crystal; case; functional; remark; trap energy ET − Ev in In0.5Ga0.5As band-edge reference, vertical transition 0 → -1 [eV]; ionic relaxation energy in charge state -1 after a vertical transition from charge state 0 [eV]; trap energy ET − Ev in In0.5Ga0.5As band-edge reference, vertical transition -1 → 0 [eV]; ionic relaxation energy in charge state 0 after a vertical transition from charge state -1 [eV]; total mass-weighted displacement, 0/-1 [amu^½ Å]
Ga substituting for As near the interface of Al2O3 with the cation-terminated In0.5Ga0.5As(001) surface; within the In0.5Ga0.5As layer, 7.9 Å from its lower (001) face (cation-terminated) adjoining Al2O3 at interface 2, first shell 2 Ga + 2 In; HSE06; "one site in one model; this method missed its lab check"; 0.70; 0.28; 0.19; 0.23; 4.5